First-principles data

When Gd5As2O10I (C2/m) is calculated with r2SCAN shifted to the HSE06 gap, the photon energy hν at the 1 per micron onset of direct absorption is 4.10 eV, the theoretical absorption threshold measured from the band-gap energy is 0.05 eV, the photon energy hν at the 10 per micron onset of direct absorption is 4.30 eV, the linear absorption coefficient (direct transitions, 589 nm) is 0.00 per μm and the ideal PCE at 0.5 μm absorber thickness (direct transitions only) is 0.0 %. We ran r2SCAN on intermetallic LaAgPb (P63mc) and found that its interband ε_2 at 3 eV is 10 and its interband ε_2 at 5 eV is 7.6.